Relaxed structures from a DFT study of interstitial H at the In core of the 90° Shockley partial in InP (F-43m)

They can include metastable forms and reference structures, such as a clean host or a free molecule. Learned potentials proposed many of the starting structures, and made any amorphous part.

The defect in the dipole's cell (HIn288P288, charge +3), relaxed in r2SCAN:
577
Lattice="20.4103 -20.5032 0.021 22.9027 20.5032 -0.0398 0 0 16.707" pbc="T T T"
P 11.416 -10.675 0.02
In 21.086 -9.821 0.004
P 21.136 -7.261 0.006
P 28.302 -7.257 0.005
In 8.949 -6.402 0.013
In 23.545 -6.395 0.004
In 30.701 -6.42 0.027
P 30.78 -3.858 0.012
P 37.693 -3.923 -0.001
P 8.858 -3.83 0.009
P 23.692 -3.835 0
In 3.968 -2.991 0.002
In 18.938 -2.988 0.001
In 26.1 -2.956 -0.007
P 3.595 -0.439 0.016
In 8.176 0.499 0.038
P 36.88 2.937 -0.011
P 22.07 2.992 -0.007
P 15.014 3.177 0.005
In 17.427 3.935 0.011
In 24.493 3.869 -0.011
In 10.27 3.984 -0.012
P 24.598 6.423 -0.004
P 31.882 6.357 0.038
P 17.448 6.465 0.013
In 34.305 7.242 -0.009
In 12.666 7.288 -0.004
In 19.848 7.298 0.001
In 27.021 7.264 0
P 12.652 9.817 -0.003
P 19.844 9.843 0.006
P 27.051 9.826 -0.007
In 15.049 10.647 0.04
In 22.242 10.7 -0.008
In 29.47 10.672 0.005
P 29.437 13.241 -0.018
P 22.185 13.257 -0.016
In 17.394 14.035 -0.002
In 24.589 14.104 -0.024
In 31.867 3.777 0.113
P 15.007 13.189 0.093
In 14.974 0.677 0.159
In 33.183 -3.081 0.29
H 13.212 0.469 0.619
P 33.932 -0.611 0.901
P 36.006 -0.625 1.738
In 11.719 0.631 1.795
In 12.672 -6.342 2.043
P 12.757 -3.748 1.964
P 30.046 -0.495 2.009
In 25.386 0.448 1.993
In 40.858 0.452 2.02
In 23.225 17.512 2.041
P 22.864 20.062 2.01
P 17.629 -17.504 2.081
In 20.035 -16.644 2.083
P 19.913 -14.092 2.087
P 27.078 -14.037 2.072
In 15.027 -13.27 2.095
In 22.314 -13.235 2.087
P 15.035 -10.687 2.093
P 22.284 -10.68 2.088
P 29.446 -10.651 2.087
In 31.859 -9.877 2.099
In 10.211 -9.785 2.114
In 17.461 -9.828 2.095
In 24.68 -9.812 2.09
P 17.515 -7.257 2.102
P 24.718 -7.26 2.09
P 31.844 -7.346 2.098
P 10.228 -7.191 2.101
In 19.944 -6.407 2.095
In 27.117 -6.413 2.088
P 27.223 -3.858 2.08
P 5.225 -3.822 2.1
P 20.097 -3.843 2.101
In 36.514 -3.137 2.102
In 15.282 -2.968 2.067
In 22.526 -2.967 2.085
In 29.62 -3.034 2.096
In 7.639 -2.93 2.128
P 22.938 -0.426 2.06
In 4.781 0.443 2.116
In 18.324 0.436 2.13
P 4.389 2.983 2.065
P 18.517 2.99 2.098
P 25.707 2.994 2.065
P 11.424 3.117 2.061
In 35.544 3.717 2.077
In 28.164 3.823 2.073
In 6.729 3.932 2.06
In 20.92 3.866 2.09
In 13.817 3.968 2.102
P 35.507 6.315 2.066
P 21.009 6.418 2.091
P 28.241 6.39 2.082
P 13.844 6.49 2.097
In 30.675 7.23 2.131
In 9.05 7.323 2.056
In 16.257 7.283 2.106
In 23.412 7.285 2.087
P 16.247 9.821 2.122
P 23.437 9.843 2.083
P 30.702 9.814 2.093
In 18.641 10.673 2.097
In 25.848 10.695 2.081
P 18.586 13.222 2.095
P 25.811 13.259 2.069
In 20.972 14.091 2.075
In 28.224 14.114 2.074
P 20.84 16.646 2.053
In 34.226 -6.527 2.227
P 15.931 -0.466 2.172
P 7.246 -0.377 2.214
P 33.034 2.884 2.25
P 34.165 -3.992 2.413
In 32.35 0.417 2.651
P 12.366 -0.474 3.963
P 39.57 -0.435 4.036
In 28.824 0.43 4.041
In 37.085 0.429 3.983
In 11.611 -2.952 4.113
P 3.531 -0.453 4.138
P 26.436 -0.437 4.135
In 1.124 0.438 4.129
P 36.852 2.972 4.145
P 7.875 3.113 4.144
In 39.289 3.841 4.123
P 10.255 6.516 4.136
P 24.434 16.646 4.134
In 19.637 17.529 4.128
P 21.223 -17.517 4.173
In 23.611 -16.648 4.176
P 16.276 -14.102 4.177
P 23.502 -14.099 4.176
In 18.694 -13.245 4.174
In 25.887 -13.229 4.178
P 11.42 -10.688 4.192
P 18.675 -10.684 4.178
P 25.85 -10.685 4.178
In 13.833 -9.784 4.176
In 21.088 -9.828 4.177
In 28.242 -9.848 4.179
P 21.137 -7.269 4.179
P 28.245 -7.314 4.18
P 13.862 -7.194 4.164
In 30.659 -6.58 4.192
In 16.312 -6.377 4.188
In 23.543 -6.4 4.177
In 9.019 -6.268 4.189
P 30.639 -4.061 4.169
P 37.704 -3.898 4.202
P 16.431 -3.804 4.201
P 23.682 -3.844 4.173
P 9.048 -3.649 4.188
In 3.928 -2.998 4.174
In 18.907 -2.974 4.187
In 26.09 -2.983 4.167
In 14.748 0.445 4.229
In 21.803 0.441 4.185
P 29.354 2.947 4.185
P 14.944 2.995 4.153
P 22.09 2.99 4.173
In 17.344 3.856 4.181
In 24.512 3.86 4.159
In 10.242 3.993 4.176
P 31.878 6.347 4.242
P 17.414 6.405 4.19
P 24.615 6.421 4.168
In 34.308 7.226 4.161
In 12.657 7.315 4.186
In 19.815 7.262 4.179
In 27.036 7.277 4.167
P 12.643 9.845 4.181
P 19.829 9.813 4.181
P 27.076 9.846 4.164
In 15.054 10.631 4.218
In 22.226 10.681 4.172
In 29.498 10.717 4.173
P 22.172 13.237 4.162
P 29.502 13.302 4.154
In 17.395 14.051 4.189
In 24.572 14.089 4.154
P 19.367 -0.44 4.255
In 31.85 3.768 4.333
P 15.026 13.165 4.268
In 8.356 0.598 4.355
In 32.925 -3.117 4.492
P 32.25 -0.63 5.13
In 10.826 0.6 5.678
P 30.171 -0.628 5.951
P 36.127 -0.498 6.131
In 40.805 0.436 6.132
P 5.193 -3.859 6.249
In 29.582 -3.121 6.243
In 7.594 -2.939 6.248
P 6.969 -0.445 6.247
P 4.373 2.988 6.248
P 11.439 3.041 6.19
In 6.731 3.91 6.246
In 13.824 3.886 6.247
In 28.129 3.853 6.247
P 13.839 6.43 6.25
In 9.052 7.314 6.231
P 25.797 13.236 6.239
In 20.968 14.094 6.246
In 28.208 14.086 6.235
P 20.828 16.652 6.221
In 23.213 17.517 6.217
P 22.835 20.068 6.164
P 17.598 -17.515 6.256
In 20.01 -16.655 6.259
P 19.899 -14.1 6.267
P 27.079 -14.052 6.274
In 15.07 -13.224 6.268
In 22.302 -13.243 6.266
P 15.051 -10.654 6.263
P 22.275 -10.688 6.269
P 29.447 -10.655 6.268
In 31.853 -9.857 6.294
In 10.214 -9.788 6.277
In 17.477 -9.816 6.265
In 24.671 -9.822 6.267
P 17.526 -7.253 6.263
P 24.705 -7.272 6.269
P 31.844 -7.323 6.303
P 10.229 -7.195 6.27
In 19.952 -6.406 6.268
In 27.106 -6.443 6.274
In 12.665 -6.323 6.273
P 27.188 -3.892 6.267
P 20.101 -3.848 6.268
P 12.735 -3.729 6.289
In 22.528 -2.975 6.265
In 36.507 -3.044 6.275
In 15.242 -2.927 6.309
P 22.939 -0.436 6.278
In 4.603 0.435 6.255
In 18.131 0.438 6.323
In 25.353 0.462 6.254
P 18.493 2.979 6.268
P 25.687 3.004 6.26
In 20.904 3.848 6.258
In 35.639 3.842 6.276
P 21.001 6.405 6.264
P 28.23 6.412 6.263
P 35.557 6.402 6.251
In 16.238 7.263 6.28
In 23.407 7.269 6.255
In 30.662 7.256 6.306
P 16.241 9.805 6.303
P 23.431 9.827 6.257
P 30.698 9.831 6.267
In 18.637 10.656 6.269
In 25.842 10.675 6.251
P 18.59 13.204 6.267
In 34.237 -6.518 6.371
P 15.662 -0.387 6.434
P 33.22 2.941 6.43
P 34.19 -3.977 6.487
In 33.846 0.466 6.821
P 10.537 -0.448 8.031
In 29.13 0.437 8.193
In 37.362 0.405 8.166
P 21.213 -17.518 8.349
In 23.6 -16.644 8.348
In 25.886 -13.193 8.348
P 13.886 -7.222 8.344
P 8.848 -3.835 8.339
In 3.944 -3.007 8.339
In 26.101 -2.956 8.348
In 11.259 -2.92 8.269
P 3.485 -0.467 8.347
P 39.751 -0.451 8.273
P 26.641 -0.431 8.264
In 1.065 0.431 8.325
In 8.161 0.438 8.287
In 21.75 0.443 8.346
P 36.878 2.936 8.344
P 7.936 2.998 8.302
P 29.391 2.977 8.313
P 15.008 3.103 8.344
In 10.28 3.944 8.257
In 24.489 3.865 8.346
In 39.289 3.854 8.321
P 10.254 6.473 8.304
In 34.306 7.242 8.343
In 12.658 7.28 8.329
P 12.648 9.811 8.344
P 27.049 9.82 8.346
In 22.235 10.691 8.344
P 22.175 13.247 8.337
P 29.434 13.233 8.331
In 24.577 14.092 8.326
P 24.44 16.65 8.306
In 19.637 17.496 8.318
P 16.278 -14.091 8.36
P 23.507 -14.092 8.355
In 18.695 -13.237 8.358
P 11.417 -10.675 8.371
P 18.673 -10.676 8.358
P 25.873 -10.649 8.357
In 13.838 -9.802 8.358
In 21.086 -9.822 8.357
In 28.274 -9.81 8.359
P 21.136 -7.263 8.359
P 28.302 -7.26 8.363
In 8.944 -6.399 8.356
In 16.33 -6.402 8.357
In 23.545 -6.396 8.358
In 30.701 -6.422 8.381
P 30.781 -3.859 8.366
P 37.692 -3.924 8.352
P 16.474 -3.842 8.357
P 23.693 -3.837 8.354
In 18.925 -2.989 8.361
P 19.331 -0.45 8.376
P 22.067 2.988 8.353
In 17.389 3.911 8.355
P 17.441 6.448 8.365
P 24.596 6.418 8.351
P 31.883 6.357 8.391
In 19.837 7.287 8.353
In 27.018 7.259 8.354
P 19.838 9.834 8.36
In 15.045 10.644 8.39
In 29.468 10.667 8.357
P 15.005 13.186 8.445
In 17.392 14.033 8.351
In 31.868 3.777 8.466
In 33.184 -3.082 8.644
In 14.564 0.595 8.561
P 33.935 -0.612 9.255
In 12.03 0.657 9.749
P 36.008 -0.627 10.093
P 12.726 -3.69 10.313
In 25.391 0.448 10.346
P 11.449 3.081 10.331
In 6.746 3.913 10.346
P 17.624 -17.507 10.439
In 20.028 -16.644 10.441
P 19.909 -14.092 10.444
P 27.086 -14.057 10.427
In 15.026 -13.27 10.449
In 22.309 -13.233 10.441
P 15.034 -10.687 10.447
P 22.283 -10.68 10.443
P 29.45 -10.68 10.443
In 31.857 -9.884 10.446
In 17.461 -9.83 10.448
In 24.679 -9.813 10.444
P 24.719 -7.262 10.444
P 10.23 -7.19 10.443
In 19.944 -6.411 10.449
In 27.118 -6.414 10.444
In 12.661 -6.293 10.398
P 27.225 -3.859 10.434
P 5.196 -3.849 10.444
In 15.265 -2.952 10.423
In 22.525 -2.97 10.438
In 29.622 -3.035 10.45
P 7.117 -0.47 10.415
P 30.049 -0.496 10.361
P 22.946 -0.43 10.413
In 4.656 0.434 10.403
In 40.847 0.449 10.389
P 4.393 2.984 10.413
P 18.496 2.983 10.447
P 25.707 2.993 10.42
In 35.543 3.717 10.431
In 28.165 3.823 10.428
In 20.9 3.857 10.444
In 13.811 3.991 10.388
P 35.507 6.315 10.42
P 20.999 6.41 10.444
P 28.241 6.39 10.436
P 13.846 6.508 10.437
In 9.068 7.288 10.395
In 23.404 7.277 10.44
P 23.429 9.834 10.436
P 30.703 9.814 10.446
In 18.641 10.673 10.45
In 25.84 10.683 10.433
P 18.584 13.222 10.449
P 25.797 13.245 10.42
In 20.97 14.089 10.429
In 28.21 14.089 10.42
P 20.836 16.644 10.408
In 23.22 17.509 10.396
P 22.849 20.058 10.393
In 10.213 -9.783 10.463
P 31.842 -7.352 10.451
P 17.516 -7.261 10.454
P 20.098 -3.849 10.453
In 36.513 -3.139 10.456
In 7.623 -3.019 10.461
P 15.836 -0.449 10.517
In 18.236 0.434 10.488
In 30.676 7.23 10.484
In 16.258 7.288 10.451
P 16.247 9.824 10.473
In 34.224 -6.53 10.579
P 33.034 2.884 10.604
P 34.164 -3.995 10.766
In 32.352 0.417 11.005
P 12.039 -0.342 12.279
In 37.082 0.429 12.342
P 39.566 -0.436 12.405
In 28.828 0.43 12.393
In 10.348 3.93 12.433
P 21.232 -17.518 12.527
In 23.618 -16.646 12.525
P 16.274 -14.103 12.531
P 23.503 -14.1 12.53
In 18.691 -13.246 12.53
In 25.887 -13.232 12.522
P 11.419 -10.686 12.544
P 18.675 -10.686 12.532
P 25.853 -10.689 12.53
In 28.247 -9.859 12.528
In 13.829 -9.778 12.525
In 21.086 -9.83 12.531
P 21.138 -7.272 12.532
P 28.247 -7.323 12.533
P 13.858 -7.185 12.506
In 30.659 -6.584 12.545
In 16.313 -6.383 12.538
In 23.543 -6.401 12.529
In 9.018 -6.3 12.534
P 30.639 -4.064 12.523
P 16.43 -3.815 12.545
P 23.685 -3.846 12.525
P 9.045 -3.681 12.522
In 3.933 -3.008 12.525
In 18.905 -2.982 12.536
In 26.091 -2.982 12.519
In 11.585 -2.891 12.467
P 3.557 -0.455 12.515
P 26.441 -0.437 12.487
In 1.134 0.436 12.501
In 21.804 0.44 12.527
In 14.583 0.451 12.526
In 7.817 0.675 12.493
P 29.356 2.948 12.538
P 14.903 2.999 12.477
P 22.084 2.989 12.524
P 36.851 2.971 12.5
P 7.927 3.151 12.495
In 17.32 3.847 12.523
In 39.287 3.84 12.48
In 24.507 3.859 12.511
P 17.405 6.399 12.539
P 24.612 6.419 12.52
P 10.261 6.462 12.491
In 34.308 7.227 12.514
In 12.654 7.312 12.523
In 19.809 7.258 12.53
In 27.034 7.274 12.52
P 12.638 9.84 12.534
P 19.827 9.81 12.533
P 27.073 9.843 12.517
In 22.224 10.678 12.525
In 29.495 10.71 12.526
P 22.172 13.236 12.516
P 29.495 13.296 12.505
In 17.393 14.05 12.543
In 24.572 14.087 12.507
P 24.437 16.645 12.489
In 19.637 17.528 12.485
P 37.703 -3.9 12.558
P 19.369 -0.448 12.573
P 31.878 6.349 12.596
In 15.051 10.627 12.568
P 15.024 13.162 12.622
In 31.85 3.769 12.687
In 32.925 -3.119 12.845
P 32.25 -0.632 13.483
P 30.171 -0.629 14.304
P 36.121 -0.5 14.486
In 40.818 0.437 14.493
In 11.377 0.66 14.467
P 22.856 20.071 14.536
P 17.605 -17.514 14.61
In 20.018 -16.656 14.613
P 19.9 -14.101 14.62
P 27.087 -14.044 14.621
In 15.068 -13.225 14.619
In 22.302 -13.243 14.62
P 15.05 -10.656 14.609
P 22.275 -10.688 14.622
P 29.452 -10.667 14.618
In 31.855 -9.859 14.649
In 10.214 -9.79 14.633
In 17.477 -9.82 14.619
In 24.67 -9.821 14.616
P 17.529 -7.257 14.614
P 24.705 -7.271 14.621
P 10.227 -7.195 14.627
In 19.954 -6.409 14.62
In 27.106 -6.443 14.623
In 12.665 -6.327 14.615
P 20.105 -3.851 14.615
P 27.188 -3.892 14.619
P 5.21 -3.843 14.608
P 12.732 -3.721 14.62
In 29.581 -3.121 14.595
In 7.635 -3.009 14.587
In 22.532 -2.976 14.615
In 36.505 -3.045 14.629
P 7.146 -0.449 14.617
P 22.947 -0.437 14.619
In 4.678 0.438 14.609
In 18.157 0.438 14.625
In 25.358 0.463 14.604
P 4.401 2.987 14.592
P 18.481 2.984 14.614
P 25.688 3.005 14.61
P 11.449 3.145 14.597
In 35.638 3.842 14.63
In 6.745 3.929 14.629
In 13.876 3.941 14.577
In 20.901 3.851 14.606
In 28.13 3.854 14.599
P 21 6.408 14.616
P 28.23 6.413 14.617
P 35.556 6.403 14.605
P 13.842 6.467 14.607
In 9.067 7.301 14.581
In 16.252 7.279 14.629
In 23.408 7.272 14.607
P 23.434 9.831 14.61
P 30.698 9.832 14.622
In 18.642 10.662 14.621
In 25.846 10.681 14.605
P 18.594 13.209 14.621
P 25.804 13.245 14.593
In 20.973 14.098 14.601
In 28.217 14.092 14.59
P 20.836 16.656 14.576
In 23.222 17.52 14.575
P 31.844 -7.326 14.658
In 34.236 -6.52 14.725
In 15.249 -2.955 14.654
P 15.663 -0.399 14.679
In 30.662 7.257 14.66
P 16.245 9.816 14.657
P 34.189 -3.979 14.841
P 33.219 2.941 14.785
In 33.843 0.466 15.175
P 10.555 -0.496 16.545
In 29.128 0.437 16.547
In 37.36 0.406 16.517
In 11.296 -3.014 16.648
P 39.748 -0.452 16.623
P 26.638 -0.43 16.618
P 21.23 -17.519 16.697
In 23.616 -16.649 16.707
P 16.278 -14.09 16.712
P 23.512 -14.095 16.704
In 18.696 -13.236 16.711
In 25.885 -13.186 16.703
P 18.673 -10.675 16.712
P 25.872 -10.644 16.704
In 13.84 -9.812 16.705
In 28.274 -9.806 16.704
P 13.89 -7.233 16.683
In 16.334 -6.41 16.706
P 16.484 -3.845 16.703
P 19.345 -0.447 16.695
In 1.137 0.433 16.675
In 21.765 0.446 16.684
P 7.934 3.037 16.691
P 29.39 2.977 16.666
In 39.291 3.855 16.672
P 10.256 6.501 16.679
P 24.462 16.664 16.661
In 19.639 17.496 16.671
